interstitial O near the interface of orthorhombic HfO2(100) on amorphous SiO2, 4.8 Å into the amorphous SiO2 from interface 1, bonded to 2 Si at charge 0, bonded to 2 Si at charge -2, Fermi level at the VBM of orthorhombic HfO2, against O2 molecules
functional: r²SCAN
remark: one site in one model; the defect moves or rebonds away from this site; not checked against measurements
E_f (q = 0): 1.80 eV

interstitial O near the interface of SiO2 on Si(110), 1.2 Å into the Si from interface 2, bonded to 2 Si at charge 0, bonded to 2 Si at charge -2, Fermi level at the VBM of Si, against O2 molecules
functional: HSE
remark: one site in one model; its rebonding leaves an atom further out short of a bond; a charge may be bound only by the small cell; not checked against measurements
E_f (q = -1): 0.23 eV

adsorbed CH3C(CH3)N on θ-CuAl2(101) with mixed Al/Cu termination
functional: optB88-vdW//rev-vdW-DF2
remark: the same calculation in rev-vdW-DF2 missed its lab check
ΔEf (vs. CH4(g), NH3(g), H2(g)): 1.74 eV

atomic H adsorbed on Ni/Si-terminated NiSi(111) precovered with 1.9 dmap per nm², 1.54 nm² cell, dmap: 1-dimethylamino-2-propoxide
functional: RPBE//rev-vdW-DF2
remark: the same calculation in rev-vdW-DF2 missed its lab check on clean surfaces; the layer rearranges into a lower form than its reference
E_f [reference species: H2(g)]: -0.52 eV